Computed values

[PBE] ordered CdTe₀.₅Se₀.₅ (Pmc2₁) (remark: doubtful: it includes the strain energy of another functional's geometry): ΔE_mix vs. P63mc CdTe and P63mc CdSe = 8.443 meV/atom